Simulation summary

- YZrGa3 (Cmcm): DFT-r2SCAN absorption cross section per unit volume of a small sphere in water from 400 to 700 nm 15 μm²/μm³, absorption cross section per unit volume of a small sphere in water from 700 to 1350 nm 6.3 μm²/μm³
- tetragonal CoGaGe (P4/nmm, no. 129): DFT-r2SCAN interband ε_2 averaged over 800–2500 nm 15
- tetragonal Ba2CuO2F2 (I4/mmm, no. 139): r²SCAN+U mean Ba Bader volume 22.9 Å³, mean Cu Bader volume 14.5 Å³, mean O Bader volume 13.6 Å³, mean F Bader volume 15.3 Å³
- tetragonal Cs2SrCaF6 (P4/mmm, no. 123): DFT-r2SCAN calculated band gap E_g 7.46 eV
- hexagonal LaFe6Sn6 (P6/mmm, no. 191): DFT-r2SCAN EFG V_zz (La) -1.04 ×10²¹ V/m², quadrupole asymmetry parameter for lanthanum 0.00, size of the La NMR quadrupolar coupling C_Q 5.18 MHz, highest NQR transition frequency for La 1.11 MHz, EFG V_zz (Fe) 3.24 ×10²¹ V/m², quadrupole asymmetry parameter for iron 0.66
- triclinic La5MgRe3O16 (P-1, no. 2): DFT-r2SCAN maximum sphere-projected spin moment 0.84 μB
- triclinic C32H28N10O4S2 (P-1, no. 2): r²SCAN+rVV10 calculated band gap E_g 2.06 eV
- monoclinic KSnH3 (P2_1/m, no. 11): DFT-r2SCAN closest Sn–H contact distance 1.80 Å, closest K–H contact distance 2.85 Å
- monoclinic AgBi2TeO8 (C2/m, no. 12): DFT-r2SCAN absorptive part of the interband relative permittivity at 3 eV 2.8, absorptive part of the interband relative permittivity at 5 eV 3.0
- orthorhombic GaZr6N4 (Cmcm, no. 63): DFT-r2SCAN unscreened Drude plasma energy 3.55 eV, minimum unscreened ħω_p over polarizations 2.67 eV, lowest plasmon energy ħω_pl 15.75 eV, plasmonic figure of merit −ε′/ε″ at 633 nm 0.26, solar absorptance α_s (opaque) 41 %, visible light transmittance of a 10 nm film 29 %
- trigonal CsAgIn2I8 (P-3, no. 147): r²SCAN+rVV10 volume 41.8 Å³ per atom
- trigonal CsCaIrCl6 (P312, no. 149): r²SCAN+rVV10 ⟨q_Bader⟩(Cs) 0.90 e, ⟨q_Bader⟩(Ca) 1.59 e, ⟨q_Bader⟩(Ir) 1.06 e, ⟨q_Bader⟩(Cl) -0.59 e
- triclinic SrMg2(AsO4)2 (P-1, no. 2): DFT-r2SCAN compression modulus 67 GPa
- trigonal RbAsP2O8 (P-3, no. 147): DFT-r2SCAN P 3p PDOS per atom integrated over occupied states 1.1, phosphorus 3p band centre (filled states only, valence band top at zero) -5.27 eV, O 2p PDOS per atom integrated over occupied states 5.0, oxygen 2p band centre (filled states only, valence band top at zero) -2.83 eV
- orthorhombic TiNb6Mo (Cmmm, no. 65): DFT-r2SCAN ⟨q_Bader⟩(Ti) 0.95 e, ⟨q_Bader⟩(Nb) -0.01 e, ⟨q_Bader⟩(Mo) -0.87 e
- SrAg4Ga2 (Cmmm): DFT-r2SCAN L* 84, redness (a*) 0.00, b* coordinate in CIELAB colour space 1, metric chroma C*_ab 1
- monoclinic La2IrO6 (P2_1/c, no. 14): DFT-HSE06 calculated band gap E_g 2.00 eV
- triclinic BiAuS2 (P1, no. 1): r²SCAN+rVV10 shifted to the HSE06 gap n(0) 3.28, electronic part of the relative permittivity (ε_el) 10.8, refractive index at 589 nm 4.06, zero-frequency electronic birefringence Δn(0) 0.102, optical birefringence at 589 nm 0.200, optical absorption edge at 1 μm⁻¹ (direct transitions only) 1.48 eV
- triclinic Li3MnV(PO4)2F2 (P-1, no. 2): r²SCAN+U a-axis electron effective mass 1.8 m₀
- tetragonal Mg30CoAlO32 (P4/mmm, no. 123): r²SCAN+U EFG V_zz (Co) 5.63 ×10²¹ V/m², quadrupole asymmetry parameter for cobalt 0.00, size of the Co NMR quadrupolar coupling C_Q 57.2 MHz, highest NQR transition frequency for Co 12.3 MHz, EFG V_zz (Al) -2.37 ×10²¹ V/m², quadrupole asymmetry parameter for aluminum 0.00
- tetragonal La2Ir4ZnSi3 (P-4m2, no. 115): DFT-r2SCAN volume 17.8 Å³ per atom
- orthorhombic BaPtSb2 (Cmcm, no. 63): r²SCAN+rVV10 ρ × λ (worst axis) 59.3 ×10⁻¹⁶ Ω m²
- monoclinic NaTlMg2Cl8 (P2/m, no. 10): DFT-r2SCAN electron effective mass m_n* (density of states) 0.78 m₀, electron effective density of states (Nc) at 300 K 1.7e+19 cm⁻³, CB1–CB2 separation 4.40 eV, hole mass 4.8 m₀, hole DOS mass m_dh 7.6 m₀, valence band effective density of states N_v at 300 K 5.3e+20 cm⁻³
- monoclinic Bi2NpMoO8 (C2/m, no. 12): r²SCAN+U volume 14.9 Å³ per atom
- C12H10Eu2O16 (P-1): r²SCAN+rVV10 enthalpy of formation -1.19 eV per atom
- hexagonal Na2Cu2TeSe (P-6m2, no. 187): DFT-HSE06 calculated min. direct gap 0.71 eV, calculated E_g (with SOC) 0.52 eV, calculated direct gap E_g,dir with spin-orbit coupling included 0.52 eV
- rhombohedral KCeMnWO6 (R3m, no. 160): r²SCAN+U CBM effective mass 6.70 m₀
- Tl2FePuO8 (P-1): DFT-r2SCAN CBM effective mass 0.53 m₀
- rhombohedral Sc8P3NSe4 (R-3m, no. 166): DFT-r2SCAN closest Sc–N contact distance 2.39 Å, closest Sc–P contact distance 2.56 Å, closest Sc–Se contact distance 2.74 Å
- orthorhombic ZrTi4N6 (Cmcm, no. 63): DFT-r2SCAN λ at the reflectance dip 690 nm, dip reflectance 16 %
- Ca2Mg3Cu2 (C2/m): DFT-r2SCAN elastic constant C44 41.8 GPa, elastic constant C55 19.1 GPa, elastic constant C66 27.5 GPa, elastic constant C15 -0.5 GPa, elastic constant C25 2.6 GPa, elastic constant C35 3.3 GPa
- trigonal Pt2Al3 (P-3m1, no. 164): DFT-r2SCAN ρ × λ (worst axis) 28.7 ×10⁻¹⁶ Ω m²